Crystal	Case	Method	Remark	Infrared intensity (per cell, field normal to the surface) [km/mol]
a-SiO2 (4.1 OH/nm²)	band of the umbrella of CH3 bonded to C (mixed with the bend of CH bonded to two C and Ru; C-C stretch of CH bonded to two C and Ru; one mode per cell) at the reacting site before the step O-H* + O-Ru(EtCp)* → (O)2Ru* + EtCpH (earlier: Ru(EtCp)(dmpd) binds at O-H and loses dmpd as Hdmpd; dmpd = 2,4-dimethylpentadienyl), 1.5 nm² cell	r2SCAN+rVV10	not checked against measurements; one small patch, and a learned potential made the glass	0.0